Calculated properties

Co2Fe2PdPtNi2 (P2/m) | EAM (force field) | energy of mixing from CoFePdNi and CoFePtNi in the P2/m structure: 12.00 meV/atom